Calculated properties

Q: What does r2SCAN meta-GGA give for an O atom (bonded to 1 In, 2 Ga and 1 Zn; 3.08 Å from the defect) at an O vacancy (charge 0; the missing O was bonded to 1 In, 1 Ga and 2 Zn; nearest metals In at 1.7 Å, Ga at 1.7 Å, Zn at 2.4 Å, Zn at 2.8 Å and In at 3.6 Å) in amorphous InGaZnO₄ (a-InGaZnO₄) (remark: not checked against measurements; a learned potential made the glass; with the core hole its sign may differ)?
A: The initial-state oxygen 1s core-electron binding energy minus its mean value in the film without defects is 0.32 eV and the O 1s binding energy shift without final-state effects, relative to the same atom in the absence of the defect is -0.08 eV.

Q: What does r2SCAN meta-GGA give for an O atom (bonded to 1 Ga and 2 Zn; to 1 In, 1 Ga and 2 Zn without the defect; 2.64 Å from the defect) at interstitial H (charge -1; as a hydroxyl; nearest metals In at 2.5 Å, Zn at 2.6 Å, Ga at 2.6 Å, In at 2.6 Å and In at 3.0 Å) in amorphous phase of In-Ga-Zn-O with 2:1:1 cation stoichiometry (remark: not checked against measurements; a learned potential made the glass; it may ionize in a larger cell; metals trap two of the electrons, and in HSE06 such forms are almost never as stable as charge +1; includes a lasting rearrangement of the glass; without the cell's charged background, about 0.2 eV higher per unit of positive charge; with the core hole its sign may differ)?
A: The initial-state oxygen 1s core-electron binding energy minus its mean value in the film without defects is -0.86 eV and the O 1s binding energy shift without final-state effects, relative to the same atom in the absence of the defect is -0.82 eV.

Q: What does r2SCAN meta-GGA give for an O atom (bonded to 1 In and 3 Zn; 3.25 Å from the defect) at an O vacancy holding one H (charge +1; as H on metal; the missing O was bonded to 1 In and 3 Zn; nearest metals Zn at 1.9 Å, Zn at 2.0 Å, Zn at 2.2 Å, In at 2.4 Å and Zn at 3.0 Å) in amorphous In-Zn-O with In:Zn = 1:1 (remark: not checked against measurements; a learned potential made the glass; without the cell's charged background, about 0.2 eV higher per unit of positive charge; with the core hole its sign may differ)?
A: The initial-state oxygen 1s core-electron binding energy minus its mean value in the film without defects is -0.02 eV and the O 1s binding energy shift without final-state effects, relative to the same atom in the absence of the defect is 0.13 eV.

Q: What does r2SCAN meta-GGA give for an O atom (bonded to 2 In and 2 Zn; 3.28 Å from the defect) at an O vacancy (charge 0; the missing O was bonded to 3 In and 1 Zn; nearest metals In at 1.7 Å, In at 1.8 Å, In at 2.7 Å, Zn at 2.7 Å and In at 3.6 Å) in amorphous phase of In-Ga-Zn-O with 5:1:3 cation stoichiometry (remark: not checked against measurements; a learned potential made the glass; with the core hole its sign may differ)?
A: The initial-state oxygen 1s core-electron binding energy minus its mean value in the film without defects is -0.08 eV and the O 1s binding energy shift without final-state effects, relative to the same atom in the absence of the defect is 0.05 eV.

Q: What does r2SCAN meta-GGA give for an O atom (bonded to 2 Ga and 1 Zn; 2.84 Å from the defect) at an O vacancy holding one H (charge +1; as H on metal; the missing O was bonded to 3 Ga; nearest metals Ga at 2.0 Å, Ga at 2.4 Å, Ga at 2.5 Å, Ga at 3.1 Å and Zn at 3.5 Å) in amorphous Ga-Zn-O with Ga:Zn = 5:1 (remark: not checked against measurements; a learned potential made the glass; without the cell's charged background, about 0.2 eV higher per unit of positive charge; with the core hole its sign may differ)?
A: The initial-state oxygen 1s core-electron binding energy minus its mean value in the film without defects is 0.21 eV and the O 1s binding energy shift without final-state effects, relative to the same atom in the absence of the defect is 0.32 eV.

Q: What does r2SCAN meta-GGA give for an O atom (neighbours Ga at 1.86 Å (which has 4 O), Zn at 2.07 Å (4 O), Zn at 2.09 Å (4 O), In at 2.19 Å (5 O); 2.15 Å from the defect) at an O vacancy (charge 0; the missing O was bonded to 1 In, 1 Ga and 1 Zn; nearest metals In at 1.9 Å, Zn at 2.0 Å, Ga at 2.0 Å, Zn at 3.2 Å and Zn at 3.3 Å) in amorphous phase of In-Ga-Zn-O with 1:1:4 cation stoichiometry (remark: not checked against measurements; a learned potential made the glass; it may ionize in a larger cell; with the core hole its sign may differ)?
A: The initial-state oxygen 1s core-electron binding energy minus its mean value in the film without defects is 0.73 eV and the O 1s binding energy shift without final-state effects, relative to the same atom in the absence of the defect is 0.70 eV.

Q: What does r2SCAN meta-GGA give for an O atom (bonded to 2 In and 1 Ga; 2.99 Å from the defect) at interstitial H (charge +1; as a hydroxyl; nearest metals Ga at 2.4 Å, Ga at 2.5 Å, In at 2.5 Å, Ga at 2.8 Å and Ga at 2.9 Å) in amorphous In-Ga oxide (In:Ga = 1:5) (remark: not checked against measurements; a learned potential made the glass; without the cell's charged background, about 0.2 eV higher per unit of positive charge; with the core hole its sign may differ)?
A: The initial-state oxygen 1s core-electron binding energy minus its mean value in the film without defects is 0.06 eV and the O 1s binding energy shift without final-state effects, relative to the same atom in the absence of the defect is 0.15 eV.

Task: estimate the r2SCAN meta-GGA result for an O atom (bonded to 1 Ga and 3 Zn; 3.35 Å from the defect) at an O vacancy holding two H (charge 0; as two H on metals; the missing O was bonded to 2 Ga and 1 Zn; nearest metals Ga at 1.7 Å, Zn at 1.9 Å, Ga at 2.9 Å, Zn at 3.4 Å and Zn at 3.6 Å) in amorphous Ga-Zn oxide (Ga:Zn = 1:5) (remark: not checked against measurements; a learned potential made the glass; includes a lasting rearrangement of the glass; with the core hole its sign may differ).
Answer: initial-state oxygen 1s core-electron binding energy minus its mean value in the film without defects 0.30 eV and O 1s binding energy shift without final-state effects, relative to the same atom in the absence of the defect 0.06 eV

Task: estimate the r2SCAN meta-GGA result for an O atom (neighbours In at 2.13 Å (which has 6 O), In at 2.17 Å (5 O), In at 2.18 Å (5 O), In at 2.24 Å (5 O)) in amorphous In-Zn-O with In:Zn = 2:1 (defect-free, melt-quenched sample 2) (remark: not checked against measurements; a learned potential made the glass).
Answer: initial-state oxygen 1s core-electron binding energy minus its mean value in the film without defects -0.10 eV

Q: What does r2SCAN meta-GGA give for an O atom (bonded to 3 In; 3.04 Å from the defect) at an O vacancy (charge 0; the missing O was bonded to 1 In, 1 Ga and 1 Zn; nearest metals Ga at 1.5 Å, Zn at 1.6 Å, In at 2.1 Å, In at 3.2 Å and In at 3.4 Å) in amorphous phase of In-Ga-Zn-O with 4:2:3 cation stoichiometry (remark: not checked against measurements; a learned potential made the glass; with the core hole its sign may differ)?
A: The initial-state oxygen 1s core-electron binding energy minus its mean value in the film without defects is -0.19 eV and the O 1s binding energy shift without final-state effects, relative to the same atom in the absence of the defect is 0.18 eV.

Q: What does r2SCAN meta-GGA give for an O atom (bonded to 2 Ga and 1 Zn; 2.92 Å from the defect) at an O vacancy (charge +2; the missing O was bonded to 1 Ga and 2 Zn; nearest metals Ga at 1.8 Å, Zn at 2.6 Å, Zn at 3.0 Å, Zn at 3.3 Å and Zn at 3.5 Å) in amorphous phase of In-Ga-Zn-O with 1:3:6 cation stoichiometry (remark: not checked against measurements; a learned potential made the glass; includes a lasting rearrangement of the glass; without the cell's charged background, about 0.2 eV higher per unit of positive charge; with the core hole its sign may differ)?
A: The initial-state oxygen 1s core-electron binding energy minus its mean value in the film without defects is 0.44 eV and the O 1s binding energy shift without final-state effects, relative to the same atom in the absence of the defect is 0.40 eV.

Task: estimate the r2SCAN meta-GGA result for an O atom (bonded to 4 In; 2.98 Å from the defect) (the lower in shift of 2 such) at an O vacancy holding one H (charge +1; as H on metal; the missing O was bonded to 3 In; nearest metals In at 2.3 Å, In at 2.7 Å, In at 2.8 Å, In at 2.8 Å and In at 3.6 Å) in amorphous In2O3 (remark: not checked against measurements; a learned potential made the glass; without the cell's charged background, about 0.2 eV higher per unit of positive charge; with the core hole its sign may differ).
Answer: initial-state oxygen 1s core-electron binding energy minus its mean value in the film without defects 0.04 eV and O 1s binding energy shift without final-state effects, relative to the same atom in the absence of the defect -0.04 eV

Q: What does r2SCAN meta-GGA give for an O atom (bonded to 2 In and 1 Ga; 2.96 Å from the defect) at interstitial H (charge -1; as H on metal; nearest metals In at 1.8 Å, In at 1.8 Å, In at 3.2 Å, In at 3.3 Å and In at 3.5 Å) in amorphous phase of In-Ga-Zn-O with 10:1:1 cation stoichiometry (remark: not checked against measurements; a learned potential made the glass; usually not the lowest form at this charge; includes a lasting rearrangement of the glass; without the cell's charged background, about 0.2 eV higher per unit of positive charge; with the core hole its sign may differ)?
A: The initial-state oxygen 1s core-electron binding energy minus its mean value in the film without defects is 0.16 eV and the O 1s binding energy shift without final-state effects, relative to the same atom in the absence of the defect is -0.02 eV.

Task: estimate the r2SCAN meta-GGA result for an O atom (bonded to 3 In; 3.14 Å from the defect) at interstitial H (charge -1; as a hydroxyl; nearest metals Ga at 2.5 Å, Zn at 2.7 Å, In at 2.7 Å, Zn at 3.1 Å and In at 3.2 Å) in amorphous phase of In-Ga-Zn-O with 4:1:1 cation stoichiometry (remark: not checked against measurements; a learned potential made the glass; it may ionize in a larger cell; metals trap two of the electrons, and in HSE06 such forms are almost never as stable as charge +1; without the cell's charged background, about 0.2 eV higher per unit of positive charge; with the core hole its sign may differ).
Answer: initial-state oxygen 1s core-electron binding energy minus its mean value in the film without defects -0.15 eV and O 1s binding energy shift without final-state effects, relative to the same atom in the absence of the defect 0.05 eV

Q: What does r2SCAN meta-GGA give for an O atom (bonded to 2 In, 1 Ga and 1 Zn; 3.96 Å from the defect) at interstitial H (charge -1; as H on metal; nearest metals In at 1.7 Å, Ga at 2.5 Å, Ga at 2.6 Å, Zn at 3.2 Å and Ga at 3.3 Å) in amorphous phase of In-Ga-Zn-O with 2:2:1 cation stoichiometry (remark: not checked against measurements; a learned potential made the glass; usually not the lowest form at this charge; includes a lasting rearrangement of the glass; without the cell's charged background, about 0.2 eV higher per unit of positive charge; with the core hole its sign may differ)?
A: The initial-state oxygen 1s core-electron binding energy minus its mean value in the film without defects is -0.22 eV and the O 1s binding energy shift without final-state effects, relative to the same atom in the absence of the defect is -0.01 eV.

Task: estimate the r2SCAN meta-GGA result for an O atom (bonded to 4 Zn; 3.84 Å from the defect) at interstitial H (charge -1; as H on metal; nearest metals Zn at 1.6 Å, Zn at 1.9 Å, Zn at 2.4 Å, Zn at 2.4 Å and Zn at 2.9 Å) in amorphous In-Zn-O with In:Zn = 1:5 (remark: not checked against measurements; a learned potential made the glass; usually not the lowest form at this charge; without the cell's charged background, about 0.2 eV higher per unit of positive charge; with the core hole its sign may differ).
Answer: initial-state oxygen 1s core-electron binding energy minus its mean value in the film without defects -0.06 eV and O 1s binding energy shift without final-state effects, relative to the same atom in the absence of the defect -0.07 eV